With PBE, we obtain for cubic cobalt manganese germanide (Co2MnGe) in Fm-3m an average volume per atom of 11.8 Å³ per atom. Calculations on tetragonal Ca2Mg2As2O in I4/mmm with r²SCAN+rVV10 yield a magnetic moment per atom of 0.00 μ_B/atom.